Simulation summary

Compound, Space group, Method, Result, measured
sigma-Ta2Al, P4_2/mnm, r2SCAN, density 12.69 g/cm³; energy above competing phases -40 meV/atom; cohesive energy 6.80 eV/atom; states at Fermi level 0.52 per eV per atom, density 12.774 g/cm³ (X-ray)
trigonal zirconium sulfide (ZrS2), P-3m1, HSE06+D3, theoretical least direct gap 2.21 eV; density 4.02 g/cm³; energy above competing phases -48 meV/atom, density 3.82 g/cm³ (pycnometry)
rhombohedral Ti5Al2C2N, R-3m, r2SCAN, formation energy -1.04 eV per atom, -
Zr3AlC4, Pm-3m, PBEsol with the coupling to phonons, Sommerfeld coefficient γ 10.29 mJ/(mol K²), -